DFT results

According to r²SCAN, W5Ge3 (space group P4mm) has a volumetric mass density of 15.36 g/cm3, an energy relative to the most stable decomposition products of 235 meV/atom, a cohesive energy per atom of 6.20 eV/atom and a density of states at the Fermi level of 0.79 per eV per atom.

According to r²SCAN, NiGa4N5 (space group P-4m2) has a calculated band gap Eg of 0.00 eV.

At the r²SCAN level, the (001) surface of TaWCoPb (space group P4/nmm) shows a surface energy σ of 0.13 J/m².

At the r2SCAN+U+V level, manganese vanadium selenide (MnV₂Se₃) (space group P6₃/mmc) (element: V) shows an average Hubbard interaction ⟨U⟩ by the linear-response (LR) method at the r2SCAN level of 5.47 eV and a mean extended Hubbard parameter V for metal–ligand pairs (r2SCAN, linear response) of 0.35 eV.

At the r²SCAN level, the (123̄2) surface plane of sodium lithium molybdenum selenide (Na₃LiMo₆Se₈) (space group R3̄) (remark: perhaps lowered by a distortion) shows a surface energy σ of 0.40 J/m².

According to r2SCAN+U, Mn₁₁As₂O₁₆ (space group C2/m) has a calculated band gap Eg of 1.10 eV.

At the r²SCAN level, intermetallic Fe₂ReIn (space group Cmcm) shows an enthalpy of formation of 0.04 eV/atom.

According to r²SCAN, magnesium aluminum oxide (Mg₈Al₁₆O₃₁) (space group R3m) has a G of 104 GPa and an elastic modulus of 264 GPa.

According to HSE06, AgGaSi₃H₂Br₂Cl (space group P1̄) (carriers: holes) (remark: or more) has a HSE06 hole effective mass along the heaviest direction of 50 m_e.

At the r2SCAN+rVV10 level, HZO (space group P4̄m2) shows a bulk modulus B of 203 GPa.

According to r²SCAN, the (120) surface plane of titanium iron silicide (TiFeSi₂) (space group Pbam) has a surface energy σ of 2.11 J/m².

According to r²SCAN, the (201) surface plane of barium scandium oxide (Ba₂Sc₂O₅) (space group Cmmm) has a surface energy σ of 0.90 J/m².

At the r²SCAN level, sodium calcium cobalt nitride (NaCa₂CoN₃) (space group Cmcm) shows a volume per atom of 14.9 Å³/atom.

According to r²SCAN, cesium rubidium tin phosphide (CsRbSn₂P₂) (space group Pmc2₁) has a volume per atom of 34.5 Å³/atom.

At the r²SCAN level, the (001) surface plane of dysprosium rhodium boride (DyRh₂B₂) (space group I4/mmm) shows a surface energy σ of 1.75 J/m².

According to r2SCAN+rVV10, Ca6Ga2As2Se5 (space group R-3m) has a volume per atom of 24.7 Å³/atom.

At the r2SCAN+rVV10 level, potassium lithium gadolinium hydride (K₂LiGdH₆) (space group Fm3̄m) shows a G of 14 GPa and an elastic modulus of 35 GPa.

At the r2SCAN+rVV10 level, the (001) surface of Tl5Cu4Sc10S20 (space group P-1) shows an E_vac − EF of 5.80 eV.

At the r²SCAN level, palladium platinum tin silicide (Pd₅PtSnSi₂) (space group Pm) shows a volume per atom of 15.2 Å³/atom.

According to HSE06, PbCu₁₂Zn₅Ge₆Se₂₄ (space group C2) has a magnetic moment per atom of 0.00 μ_B/atom.

According to r2SCAN+rVV10, half-Heusler TaRuSb has an enthalpy of formation of -0.46 eV/atom.

At the the study of doping limits (r2SCAN, against HSE06's band edges) level, corundum-type indium(III) oxide shows a lowest Fermi level attainable by p-type doping, referenced to the VBM of 0.94 eV and a CBM energy minus n-type Fermi-level pinning energy of -2.12 eV.

At the r2SCAN+U level, vanadium oxide (V₃O₄) (space group P1) shows a volume per atom of 10.6 Å³/atom.

At the r2SCAN+rVV10 level, SnTe (space group I4/m) shows an average surface energy of the equilibrium crystal shape of 0.26 J/m², an equilibrium crystal shape (ECS) flatness of 1, an elongation of the equilibrium morphology of 1.93, a Wulff shape sphericity Ψ of 0.83 and a nanoparticle formation energy (size 5 nm) of -0.138 eV/atom.

At the r2SCAN+rVV10 level, the (201̄) surface plane of SrSb₃S₃Br₅ (space group P1) shows a surface energy σ of 0.23 J/m².

At the r²SCAN level, the (11-21) surface of Mg3Se2S (space group P63/mmc) shows a surface energy σ of 0.71 J/m².

According to r²SCAN, intermetallic Fe₉Co₁₇Al₆ (space group Fm3̄m) has a calculated band gap Eg of 0.00 eV.

At the r2SCAN+rVV10 level, gallium tin fluoride (GaSnF₇) (space group P2₁) shows a bulk modulus B of 40 GPa.

According to LDA, the (101̄0) surface plane of mercury scandium hafnium nitride (HgSc₂Hf₂N₃) (space group P6₃/mmc) has an E_vac − EF of 3.82 eV.

According to r²SCAN, GdNbO4 (space group I41/amd) has a G of 44 GPa and an elastic modulus of 118 GPa.

At the r2SCAN+rVV10 level, Cs₂Rb₃Na₂Ag₈V₅O₂₀ (space group C2) shows a volumetric mass density of 5.27 g/cm3, an energy relative to the most stable decomposition products of 26 meV/atom and a cohesive energy per atom of 4.62 eV/atom.

According to r2SCAN+rVV10, magnesium tin selenide (Mg₂SnSe₄) (space group Fd3̄m) has an enthalpy of formation of -0.98 eV/atom.